Calculated properties

Within r2SCAN-D4//ωB97X-D3(BJ), the gas-phase reaction SnCl₂ + CH₃C(O)OH → Sn(CH₃C(O)O)Cl + HCl (remark: the same calculation in ωB97M-V missed its lab check on activation energies) is found to have an enthalpy of the singlet transition state relative to the separated reactants at 298 K of -8.6 kJ/mol.
Within ωB97M-V//ωB97X-D3(BJ), the gas-phase ligand exchange GeH(CH3)3 + Al(CH3)3 → Ge(CH3)4 + AlH(CH3)2 (remark: not checked against measurements) is found to have an enthalpy of the singlet transition state relative to the separated reactants at 298 K of 96.5 kJ/mol.
the gas-phase abstraction Ti(CH3)2Cp2 + Cl → Ti(CH2)(CH3)Cp2 + HCl was studied in r2SCAN-D4//ωB97X-D3(BJ) (remark: the same calculation in ωB97M-V missed its lab check on activation energies; the saddle lies below the separated products), where its enthalpy of the doublet transition state relative to the separated reactants at 298 K equals -88.9 kJ/mol.
the homogeneous gas-phase protolytic reaction between Si(OCH₃)₄ and HI producing SiI(OCH₃)₃ and CH₃OH was studied in r2SCAN-D4//ωB97X-D3(BJ) (remark: the same calculation in ωB97M-V missed its lab check on activation energies), where its enthalpy of the singlet transition state relative to the separated reactants at 298 K equals 72.8 kJ/mol.
the homogeneous gas-phase protolytic reaction between Ta(CH₃)₃Cl₂ and N₂H₄ producing Ta(NH₂NH)(CH₃)₂Cl₂ and CH₄ was studied in PBE0-D3(BJ)//ωB97X-D3(BJ) (remark: the same calculation in ωB97M-V missed its lab check on activation energies), where its enthalpy of the singlet transition state relative to the separated reactants at 298 K equals 10.0 kJ/mol.
the gas-phase protolysis SiF2I2 + HI → SiFI3 + HF was studied in r2SCAN-D4//ωB97X-D3(BJ) (remark: the same calculation in ωB97M-V missed its lab check on activation energies), where its enthalpy of the singlet transition state relative to the separated reactants at 298 K equals 161.0 kJ/mol.
the gas-phase abstraction reaction of RhH(CO)₄ with NH₂ to give Rh(CO)₄ and NH₃ was studied in PBE0-D3(BJ)//ωB97X-D3(BJ) (remark: the same calculation in ωB97M-V missed its lab check on activation energies), where its enthalpy of the doublet transition state relative to the separated reactants at 298 K equals -7.7 kJ/mol.
the metathesis reaction SiHCl₃ + SiF₄ → SiHCl₂F + SiClF₃ in the gas phase was studied in CCSD(T)//ωB97X-D3(BJ) (remark: not checked against measurements), where its enthalpy of the singlet transition state relative to the separated reactants at 298 K equals 177.4 kJ/mol.
Within r2SCAN-D4//ωB97X-D3(BJ), the gas-phase protolysis SiF(OH)3 + H2O → Si(OH)4 + HF (remark: the same calculation in ωB97M-V missed its lab check on activation energies) is found to have an enthalpy of the singlet transition state relative to the separated reactants at 298 K of 83.2 kJ/mol.
Within r2SCAN-D4//ωB97X-D3(BJ), the gas-phase ligand exchange IrCl(CO)3 + SiH3N(CH3)2 → Ir(N(CH3)2)(CO)3 + SiH3Cl (remark: not checked against measurements; the saddle lies below the separated products) is found to have an enthalpy of the singlet transition state relative to the separated reactants at 298 K of 24.8 kJ/mol.
Within PBE0-D3(BJ)//ωB97X-D3(BJ), the gas-phase protolysis NiCp2 + CH3SH → Ni(CH3S)Cp + CpH (remark: the same calculation in ωB97M-V missed its lab check on activation energies; the saddle lies below the separated products) is found to have a 298 K activation enthalpy for the triplet channel measured from the separated-reactant asymptote of 48.8 kJ/mol.
the gas-phase protolysis SiH2I2 + H2O2 → SiHI2OOH + H2 was studied in r2SCAN-D4//ωB97X-D3(BJ) (remark: the same calculation in ωB97M-V missed its lab check on activation energies), where its enthalpy of the singlet transition state relative to the separated reactants at 298 K equals 110.0 kJ/mol.